DFT results

Calculations on neutral N<sub>i</sub> in WMo<sub>2</sub>C<sub>3</sub> (P-6m2) (24-atom simulation cell, with respect to the elemental phases) with r2SCAN yield a formation energy of 3.84 eV.

With PBE, we obtain for Cl substituting for O (next to 1 Hf and 1 Zr) in Ba2ZrHfO6 (P4/mmm) (8.33% Cl) a lattice constant a of 4.223 Å, a lattice constant c of 8.856 Å, a mean distance from the doped site to its 2 nearest neighbours of 2.530 Å and a change in volume per atom of 5.154 %.

Calculations on the (110) surface of niobium tetratelluride (NbTe<sub>4</sub>) (P4/mcc) (9.4 Å thick film) with PBE yield a surface energy of 0.14 J/m².

With AM05, we obtain for Na4Mg4Sb3P (Cm) a hole mass (harmonic mean over directions) of 0.260 m_e.

Calculations on a neutral Hf vacancy in HfZrO4 (P-4m2) (under +2.4% of biaxial strain in the (001) plane, 48-atom cell) with optB86b-vdW yield a net spin moment of the cell of 4.001 μB and a largest spin moment on one atom of 0.493 μB.

Calculations on a sheet of Sn3GeO4 (P21) (1 layer) with PBE0@PBE (remark: doubtful) yield an ionization energy of 6.12 eV.

Calculations on the (110) surface of zinc-blende hafnium(IV) carbide (F-43m) (5.4 Å thick film) with PET-OMAD-S+D3(BJ) (machine-learned potential) yield a surface energy of 2.43 J/m². As measured, HfC (phase not stated) has a mean surface energy of 2.13 J/m² (1723 K, multiphase equilibrium).

With PBEsol, we obtain for BaSrTiNbO6 (Pmmm) a transverse speed of sound in a polycrystal of 4.151 km/s and an elastic Debye temperature of 588.5 K.

With PBEsol, we obtain for the (010) surface of TiPdSi<sub>2</sub> (P2<sub>1</sub>/m) (5.3 Å thick film) a work function of 4.53 eV.

Calculations on Bi<sub>Ta</sub> in Ti<sub>2</sub>TaNbRu<sub>4</sub> (P4/mmm) (1 out of 4) with PBE (remark: doubtful) yield a density of states within about 0.4 eV of the Fermi level of 0.778 states/eV per atom.

Calculations on Mg-site Al (AlMg) (next to 1 S and 3 Se) in trigonal Mg₃SSeTe (P3m1, #156) (1/12 substitution) with PBEsol (remark: doubtful) yield a net spin moment of the cell of 0.216 μB and a largest spin moment on one atom of 0.019 μB.

With PBE, we obtain for a neutral Nb vacancy (3-fold site) in TaNb2VC3 (R3m) (28-atom cell, from the pure elements) a formation energy of 3.89 eV.

Calculations on ZrSnGe<sub>2</sub>O<sub>8</sub> (C222) with PBEsol yield a mean electronic relative permittivity of 4.265 and a long-wavelength refractive index (mean over directions) of 2.065.

With PET-OMAD-S (machine-learned potential), we obtain for TiSn3S4TeSe3 (Cm) a shear modulus (Hill average) of 20.18 GPa, a Young's modulus (Hill average) of 51.18 GPa, a highest zone-centre vibration of the computed cell of 315.6 cm⁻¹, an energy of mixing from TiSn3S4Te4 and TiSn3S4Se4 in the C2/m structure of -0.395 meV/atom, a Poisson's ratio (Hill average) of 0.268 and a longitudinal speed of sound in a polycrystal of 3.539 km/s.

Calculations on the (100) surface of theta-aluminum(III) oxide (22.9 Å thick film) with HSE06@PBE yield an electron affinity of 1.99 eV. As measured, Al2O3 (amorphous) has an electron affinity of 3 eV.

With PBE, we obtain for a (11-20) film of MgAl (about 9 Å thick ({110} on the underlying cubic axes), with In for the outermost Mg) (remark: doubtful) a density of states within about 0.2 eV of the Fermi level of 0.353 states/eV per atom.

With r2SCAN, we obtain for the (110) surface of tetragonal lanthanum carbide (I4/mmm) (14.0 Å thick film) a work function of 2.24 eV.

Calculations on a film with its surfaces parallel to the (11-20) planes of HfZr (thickness ≈ 8 Å, Ga substituted for the outermost Hf) with r2SCAN yield a density of states within about 0.2 eV of the Fermi level of 1.202 states/eV per atom.

With r2SCAN, we obtain for Ga4Sb3P (P-43m) a volume of 26.5 Å³ per atom.

With PBEsol+D3(BJ), we obtain for a neutral Ga-on-Se antisite (site 1 of 3) in Ga4Se3S (P3m1) (32-atom cell) (remark: doubtful: the moment doesn't fit the electron count, so bands are partly filled on this k-mesh) a net spin moment of the cell of 0.562 μB and a largest spin moment on one atom of 0.086 μB.

With LDA, we obtain for Cd<sub>2</sub>Hg<sub>3</sub>ZnTe<sub>6</sub> (Cm) a theoretical band gap of 0.00 eV.

Calculations on neutral Ge<sub>Sn</sub> in SnGeO<sub>2</sub> (P4/nmm) (32 atoms/cell) with rev-vdW-DF2 yield a mean outward shift of the defect site's first shell of neighbours of -0.062 Å and a largest shift of a host atom of 0.062 Å.

With LDA, we obtain for a two-dimensional crystal of GeSb<sub>2</sub>Se<sub>2</sub>Te<sub>2</sub> (remark: doubtful) an ionization energy of 4.84 eV.

Calculations on a neutral Ta-on-Ti antisite (next to 12 Al) in Ti2TaAl5 (P4/mmm) (32-atom cell, from the pure elements) with PET-MAD-S 1.6 (machine-learned potential) yield a formation energy of 0.69 eV.

Calculations on neutral H<sub>i</sub> in Li<sub>3</sub>Ag (Fm-3m) (32 atoms/cell) with r²SCAN+D3(BJ) yield a density of states within about 0.4 eV of the Fermi level of 0.318 states/eV per atom.

Calculations on titanium(IV) oxide (TiO<sub>2</sub>) (P3<sub>2</sub>21) with MS2 yield a theoretical band gap of 3.90 eV. Experimentally, TiO2 (anatase, I41/amd) has a band gap of 3.2 eV (bulk value).

With PBE, we obtain for TaNb<sub>2</sub>Si<sub>9</sub>C<sub>12</sub> (P31m) a density of 4.597 g/cm³, a mean distance to the nearest neighbour of 1.926 Å, a lattice constant a of 5.474 Å, a lattice constant c of 10.63 Å, a mean distance from Ta to its 4 nearest neighbours of 2.074 Å and a mean distance from Nb to its 4 nearest neighbours of 2.082 Å.

Calculations on the (11-20) surface of InAlO<sub>3</sub> (R3c) (5.2 Å thick film) with PBE+D3 (remark: doubtful: it includes the strain energy of another functional's geometry) yield a surface energy of 1.39 J/m².

With PET-OMAD-S (machine-learned potential), we obtain for Ga4AlAs5 (Imm2) a formation energy of -0.33 eV per atom.

With PBE0@PBE, we obtain for InGa3O6 (R3) a theoretical band gap of 4.16 eV. As measured, (In0.25Ga0.75)2O3 (alloy) has a band gap of 4.55 eV (film).

Calculations on Sn substituting for Al (site 2 of 3) in GaAl3O6 (R3) (8.33% Sn) with PBEsol (remark: doubtful) yield a net spin moment of the cell of 0.926 μB.

With SevenNet-0 (machine-learned potential), we obtain for YbMg<sub>2</sub>SbBi (P3m1) a shear modulus (Hill average) of 13.61 GPa, a Young's modulus (Hill average) of 35.70 GPa, an elastic constant C11 of 50.99 GPa, an elastic constant C12 of 25.63 GPa, an elastic constant C13 of 22.39 GPa and an elastic constant C33 of 43.67 GPa.